Computed values

Pd2CuSn [Pmm2]
functional: MACE-MPA-0 (machine-learned potential)
G_Hill: 33.13 GPa
polycrystalline Young's modulus (Hill): 91.16 GPa
ν_H: 0.376
isotropic aggregate V_P: 4.020 km s⁻¹
polycrystalline shear wave velocity: 1.792 km s⁻¹
Debye temperature from elastic constants: 239.4 K

ZnHf2O5 [Cmcm]
functional: HSE06@PBE
calculated E_g^dir: 5.834 eV

SbBN2 [P3m1, trigonal]
functional: LAK
electronic density of states near the Fermi level (within about 0.2 eV): 0.215 states/eV per atom
average v_F: 4.655 10⁵ m/s

TiTaW2Mo4 [P4/mmm], +1.5% biaxial strain in the (001) plane
functional: PET-OMAD-S (machine-learned potential)
volume: 15.9 Å^3/atom

ordered CdSe0.25Te0.75 [P1, triclinic], Cm configuration, 42% heteroatomic pairs
functional: PBEsol
volume: 32.7 Å^3/atom

HfZrSnS6, atomically thin sheet, +1.2% equibiaxial in-plane strain
functional: PBE
mean NN distance: 2.577 angstrom
thickness between the outermost atoms: 2.882 angstrom
minimum distance from Hf to its nearest neighbors: 2.570 angstrom
first-shell Hf bond distance (max.): 2.570 angstrom

ordered In0.5GaAl0.5O3 [R3, rhombohedral], -0.5% (0001) biaxial strain
functional: PBE0@PBE
calculated E_g: 4.74 eV

HfSnO4 [P-4m2, tetragonal], pressurized to 3 GPa
functional: r2SCAN
volume: 11.1 Å^3/atom